Calculated properties

GGA-PBEsol run on orthorhombic Pt5Co4Fe in Pmmm, orthorhombic, (110) surface plane, 6.5 Å film finished: work function = 5.30 eV
SevenNet-l3i5 (machine-learned potential) run on LuTeH in P-6m2 finished: minimum optical phonon frequency ω_min at the Γ point (imaginary modes negative) = 120.8 cm⁻¹
r²SCAN+SOC run on tetragonal SnLa5Te4 in I4/m, tetragonal, (100) surface plane, 10.2 Å film finished: work function = 2.79 eV
DSH run on CsO4Br in I41/amd, neutral Br vacancy, 24-atom cell (remark: doubtful) finished: theoretical widest DOS gap near the Fermi level EF = 3.887 eV
HSE run on tetragonal ordered Sr0.5Ca0.5Bi3 in P4/mmm, tetragonal (remark: doubtful) finished: DOS near EF (about ±0.4 eV) = 0.471 states/eV per atom
r²SCAN+SOC run on tetragonal CuLa3 in P4/mmm, tetragonal, (110) surface plane, 10.3 Å film finished: E_surf = 0.73 J m⁻²
HSE06+D3(BJ) run on trigonal Pt3SnS4Se4 in P-3m1, trigonal, Te_S center (site 1 of 2), 1 in 16 (remark: doubtful: it includes the strain energy of another functional's geometry) finished: substitutional energy = 0.24 eV
SevenNet-0 (machine-learned potential) run on rhombohedral GeHfO3 in R3m, rhombohedral, (11-20) surface plane, 5.8 Å film finished: E_surf = 0.52 J m⁻²
HSE run on monoclinic HfKO3 in C2/c, monoclinic, (110) surface plane, 7.7 Å film finished: valence band maximum below the vacuum level = 5.26 eV
DFT-LDA run on rhombohedral Sc2PTe2 in R-3m, rhombohedral, freestanding sheet, 1 layer finished: DOS near EF (about ±0.2 eV) = 0.522 states/eV per atom
DFT-LDA run on γ-AlTi, Ga_Al center, 1 in 16 finished: DOS near EF (about ±0.4 eV) = 0.889 states/eV per atom
HSEsol run on orthorhombic BiSbSe3 in Pmn2_1, orthorhombic, freestanding sheet, 1 layer (remark: doubtful) finished: hole effective mass (harmonic mean over directions) = 0.519 mₑ